Simulation summary

formula & symmetry & system & theory & remark & result \\
\hline
Ga2Li2S2SeTe & P1 & - & PBEsol & - & computed electronic band gap 2.25 eV \\
Ag4BrCl2I & I-4 & - & GFN1-xTB (tight binding) & - & bulk modulus 39 GPa \\
NNbO3Zr & P2_1 & point defect In_Zr, 1 out of 4 & r2SCAN+D3(BJ)-ATM & doubtful: it includes the strain energy of another functional's geometry & substitutional energy 7.11 eV \\
Ba2CdO6W & I4/m & point defect Sr_Ba, 1 out of 6 & HSE06 & - & length of lattice vector a 5.865 angstrom; c-axis length 8.419 angstrom; average distance from the impurity site to the 12 nearest atoms 2.937 angstrom; ΔV_atom/V_atom -0.975 % \\
KPZn & P6_3/mmc & point defect Te_P, 1 out of 8 & HSE06 & - & substitutional energy 0.70 eV \\
Hf3B2 & P4/mbm & - & LDA & - & computed electronic band gap 0.00 eV \\
HfTiPd4 & Cmmm & - & r2SCAN & - & mean Hf–neighbor distance (14 nearest neighbors) 2.936 angstrom \\
O4VW & Pbcn & (010) face, 11.0 Å thin film & PBEsol & not the ground state & DOS within ~0.2 eV of E_F 0.540 states/eV per atom; near-E_F spin polarization 62.27 %; highest spin moment of any atom 1.721 μB \\
CaGa2Sr & Amm2 & (110) face, 9.1 Å thin film & HSE06 & - & computed electronic band gap 0.00 eV \\
MnTa5 & Cmmm & - & r2SCAN & - & computed electronic band gap 0.00 eV \\
Co2Ir2Ru & - & (0001)-oriented film, film thickness ~10 Å, plane indexed on the ordered lattice & PBEsol+SOC & - & DOS within ~0.2 eV of E_F 1.487 states/eV per atom; highest spin moment of any atom 1.195 μB; largest magnitude of the atomic orbital moment μ_L 0.067 μB \\
Pb2SeSn2Te3 & R3m & - & optB88-vdW & doubtful: it includes the strain energy of another functional's geometry & E_f -0.41 eV per atom \\
AlSiTa4 & P4/mcc & point defect Va_Ta^×, relative to the pure elements, supercell of 24 atoms & r2SCAN & - & energy of formation 3.41 eV \\
GaNOZn & Pca2_1 & point defect As_N, 1 out of 8 & HSE06 & - & computed widest band gap in the vicinity of the Fermi level 2.087 eV; computed highest occupied to lowest unoccupied eigenvalue gap 2.087 eV \\
SeTe3Zr2 & Pm & - & LDA & doubtful: it includes the strain energy of another functional's geometry & E_f -0.98 eV per atom \\
Al3HfNi4 & R-3m & - & HSE06 & - & DOS within ~0.4 eV of E_F 0.373 states/eV per atom \\